{"compound": "oxygen interstitial (O_i) in a-InGaZnO4 quenched at a rate of 3 K/ps", "system": "at a site where it rests at charge 0 as a peroxide ion, with O bonded to Ga at 1.89 Å, Zn at 2.01 Å, Ga at 2.27 Å, and O bonded to Ga at 1.96 Å, Zn at 2.26 Å", "method": "HSE06 hybrid DFT", "remark": "a learned potential made the glass; not checked against measurements, and a related check on crystals missed; a single hole may be bound too weakly; one site in one model", "effective correlation energy U [eV]": 0.07}
{"compound": "a-Ga2O3:O_i", "system": "at a site where it rests at charge 0 as a peroxide ion, with O bonded to Ga at 2.14 Å, Ga at 2.16 Å, and O bonded to Ga at 1.84 Å", "method": "HSE06 hybrid DFT", "remark": "a learned potential made the glass; not checked against measurements, and a related check on crystals missed; a single hole may be bound too weakly; one site in one model", "effective correlation energy U [eV]": -1.00}
{"compound": "oxygen interstitial (O_i) in a-In-Ga-Zn-O with In:Ga:Zn = 5:1:6", "system": "at a site where it rests at charge 0 as a peroxide ion, with O bonded to Ga at 1.88 Å, In at 2.37 Å, and O bonded to Zn at 2.01 Å, Zn at 2.12 Å, In at 2.36 Å", "method": "HSE06 hybrid DFT", "remark": "a learned potential made the glass; not checked against measurements, and a related check on crystals missed; a single hole may be bound too weakly; one site in one model; includes a lasting rearrangement of the glass", "effective correlation energy U [eV]": 0.26}
{"compound": "O_i defect in amorphous In-Zn oxide, cation ratio In:Zn = 2:1", "system": "at a site where it rests at charge 0 as a peroxide ion, with O bonded to In at 2.18 Å, In at 2.28 Å, In at 2.38 Å, In at 2.59 Å, and O bonded to In at 2.23 Å, In at 2.33 Å, In at 2.49 Å", "method": "HSE06 hybrid DFT", "remark": "a learned potential made the glass; not checked against measurements, and a related check on crystals missed; a single hole may be bound too weakly; one site in one model; a lower form of another sort isn't counted", "effective correlation energy U [eV]": -0.80}
{"compound": "molecular O2 interstitial defect in amorphous GaZnO (Ga/Zn = 1/5)", "system": "at a site beside a void where it rests at charge 0 as a triplet O2 molecule, with O bonded to no metal, and O bonded to Zn at 2.38 Å", "method": "r2SCAN meta-GGA", "remark": "a learned potential made the glass; not checked against measurements, and a related check on crystals missed; one site in one model; includes a lasting rearrangement of the glass", "effective correlation energy U [eV]": 0.42}
{"compound": "H interstitial near the amorphous Al2O3/amorphous InGa3Zn2O8 interface", "system": "5.5 Å into the amorphous InGa3Zn2O8 from interface 2, bonded to 1 O at charge +1, bonded to 2 Ga at charge -1", "method": "HSE06 hybrid DFT", "remark": "one site in one model; this method missed its lab check", "effective correlation energy U (charge 0) [eV]": -4.13}
{"compound": "oxygen interstitial (O_i) in a-In-Ga-Zn-O with In:Ga:Zn = 2:1:2", "system": "at a site where it rests at charge 0 as a peroxide ion, with O bonded to Zn at 1.94 Å, Zn at 1.95 Å, and O bonded to Ga at 1.90 Å, Zn at 2.10 Å", "method": "HSE06 (relaxed in HSE06)", "remark": "a learned potential made the glass; not checked against measurements, and a related check on crystals missed; one site in one model", "effective correlation energy U [eV]": -1.15}
{"compound": "interstitial O near the interface of amorphous HfO2 on amorphous InGaZn4O7", "system": "1.9 Å into the amorphous HfO2 from interface 1, bonded to 2 Hf + 1 O at charge +2, bonded to 4 Hf at charge -2", "method": "HSE06 hybrid DFT", "remark": "one site in one model; not converged with the cell's size; this method missed its lab check", "effective correlation energy U (charge +1) [eV]": 0.30}
{"compound": "an O vacancy near the interface of SiO2 on the polar faces of GaN", "system": "3.6 Å into the amorphous SiO2 from interface 1, the Ga face, (0001), of GaN against SiO2, at a site bonded to 2 Si", "method": "r2SCAN meta-GGA", "remark": "one site in one model; a nearby site is lower; a lower state of another sort isn't counted; not converged with the cell's size; the same calculation in HSE06 missed its lab check", "effective correlation energy U (charge +1) [eV]": -0.35}
{"compound": "O vacancy near the Al2O3/4H-SiC(0001) interface", "system": "0.5 Å into the amorphous Al2O3 from interface 2, the C face, (000-1), of 4H-SiC against Al2O3, at a site bonded to 1 Al + 1 C", "method": "HSE06 hybrid DFT", "remark": "one site in one model; includes a wider rearrangement of the stack; the carrier is trapped on other atoms nearby; not converged with the cell's size; this method missed its lab check", "effective correlation energy U (charge 0) [eV]": 1.91, "effective correlation energy U (charge -1) [eV]": -0.77}
{"compound": "self-trapped holes (a peroxide at charge +2) in amorphous In-Zn oxide (In:Zn = 1:2)", "system": "on atoms within a few Å of an O site at the top of the valence band, originally bonded to Zn at 1.99 Å, In at 2.12 Å, In at 2.41 Å, Zn at 2.49 Å", "method": "HSE06 hybrid DFT", "remark": "a learned potential made the glass; not checked against measurements, and a related check on crystals missed; a single hole may be bound too weakly; one site in one model; includes a lasting rearrangement of the glass; a lower form of another sort isn't counted", "effective correlation energy U [eV]": -0.92}
{"compound": "undercoordinated Si atom with three O neighbours near the interface in model 2 of SiO2 on Si(110)", "system": "3.5 Å into the amorphous SiO2 from interface 1", "method": "TASK", "remark": "one site in one model; not converged with the cell's size; the same calculation in HSE06 missed its lab check", "effective correlation energy U (charge 0) [eV]": 1.86}